| Formula | Case | Theory | Remark | Quadrupole coupling C_Q of ¹⁷O [MHz] |
|---|---|---|---|---|
| amorphous mixed oxide of indium, gallium and zinc in the atomic proportions 1:1:4 | O atom (bonded to 1 In, 2 Ga and 1 Zn at 1.86 to 2.17 Å), pristine, quenched model 6 | r²SCAN with semicore states | such values missed their lab check; a learned potential made the glass | -2.32 |